1. AsGe2MgP3Zn in P1, triclinic: DD-r²SCANH with spin-orbit coupling lowest direct band-to-band transition energy minus band gap in DD-r2SCANH 0.19 eV
2. calcite-type BInO3: DD-r²SCANH with spin-orbit coupling lowest direct band-to-band transition energy minus band gap in DD-r2SCANH 0.52 eV
3. BN3Zn3 in P63/m, hexagonal: DD-r²SCANH with spin-orbit coupling lowest direct band-to-band transition energy minus band gap in DD-r2SCANH 0.65 eV
4. Ga6Os4SiZn in P2, monoclinic: DD-r²SCANH with spin-orbit coupling lowest direct band-to-band transition energy minus band gap in DD-r2SCANH 0.00 eV
5. CsTe3YZn in Cmcm, orthorhombic: DD-r²SCANH with spin-orbit coupling lowest direct band-to-band transition energy minus band gap in DD-r2SCANH 0.03 eV
6. O5Sb2Si in Cmc21, orthorhombic: DD-r²SCANH with spin-orbit coupling lowest direct band-to-band transition energy minus band gap in DD-r2SCANH 0.09 eV
7. Ag3Al5S9 in Cc: DD-r²SCANH with spin-orbit coupling lowest direct band-to-band transition energy minus band gap in DD-r2SCANH 0.02 eV
8. Cd2Ga2Te5 in C2, monoclinic: DD-r²SCANH with spin-orbit coupling lowest direct band-to-band transition energy minus band gap in DD-r2SCANH 0.00 eV
9. BiNaSe2 in R-3m, rhombohedral: DD-r²SCANH with spin-orbit coupling lowest direct band-to-band transition energy minus band gap in DD-r2SCANH 0.07 eV
10. Mg7Zn5O12 in P4/mmm: DD-r²SCANH with spin-orbit coupling lowest direct band-to-band transition energy minus band gap in DD-r2SCANH 1.10 eV
11. AsGeInO6 in P312, trigonal: DD-r²SCANH with spin-orbit coupling lowest direct band-to-band transition energy minus band gap in DD-r2SCANH 0.13 eV
12. Al2Ba2GeLi2Mg2N8Si in C2, monoclinic: DD-r²SCANH with spin-orbit coupling lowest direct band-to-band transition energy minus band gap in DD-r2SCANH 0.22 eV
13. Al3N4Nb in P63/mmc, hexagonal: DD-r²SCANH with spin-orbit coupling lowest direct band-to-band transition energy minus band gap in DD-r2SCANH 0.10 eV
14. F2SZr in Pmma, orthorhombic: DD-r²SCANH with spin-orbit coupling lowest direct band-to-band transition energy minus band gap in DD-r2SCANH 0.00 eV
15. Pb2HfO6 in P42/mnm: DD-r²SCANH with spin-orbit coupling lowest direct band-to-band transition energy minus band gap in DD-r2SCANH 0.00 eV
16. GaH3Na in P21/c, monoclinic: DD-r²SCANH with spin-orbit coupling lowest direct band-to-band transition energy minus band gap in DD-r2SCANH 0.28 eV